Task: estimate the AM05 result for an atomically thin sheet of Mo$_{3}$Se$_{2}$S$_{4}$ (remark: doubtful: it includes the strain energy of another functional's geometry).
Answer: formation energy -0.8 eV atom⁻¹

Q: What does DFT-PBE give for orthorhombic WPtNi in Imm2, No. 44 (remark: doubtful: it includes the strain energy of another functional's geometry)?
A: The formation energy is -0.2 eV atom⁻¹.

Q: What does DFT-PBE give for orthorhombic Ca$_{2}$SnO$_{4}$ in Pbam, No. 55?
A: The formation energy is -2.5 eV atom⁻¹.

Task: estimate the DFT (r2SCAN) result for MnP-type WP.
Answer: formation energy -0.4 eV atom⁻¹

Q: What does PBE+D3(BJ) give for chalcopyrite-type CuPN$_{2}$ (remark: doubtful: it includes the strain energy of another functional's geometry)?
A: The formation energy is -0.2 eV atom⁻¹.

Task: estimate the DFT (LDA) result for Sb2S3 in Pnma (remark: doubtful: it includes the strain energy of another functional's geometry).
Answer: formation energy -0.3 eV atom⁻¹
In experiments on Sb2S3 (Pnma), the formation enthalpy is -141.8 kJ/mol (298 K).

Q: What does optB88-vdW give for C14 NbCr$_{2}$ (remark: doubtful: it includes the strain energy of another functional's geometry)?
A: The formation energy is 0.0 eV atom⁻¹.
Experimentally, NbCr2 (Fd-3m) has a formation enthalpy of -20.9 kJ/mol, or -0.0722 eV/atom.

Task: estimate the PBE+D2 result for Ru2Br3I3 in Amm2 (remark: doubtful: it includes the strain energy of another functional's geometry).
Answer: formation energy -0.4 eV atom⁻¹

Task: estimate the PBE+D3(BJ) result for SnZnSe2 in R3m.
Answer: formation energy -0.4 eV atom⁻¹

Q: What does DFT-PBE give for orthorhombic Pb$_{2}$OFCl in Cmme, No. 67?
A: The formation energy is -1.6 eV atom⁻¹.

Q: What does DFT-PBEsol give for trigonal Cs$_{3}$SbAsI$_{9}$ in P3m1, No. 156?
A: The formation energy is -1.2 eV atom⁻¹.

Q: What does DFT (LDA) give for Ba4HfSnPb2O12 in I4/mmm (remark: doubtful: it includes the strain energy of another functional's geometry)?
A: The formation energy is -2.6 eV atom⁻¹.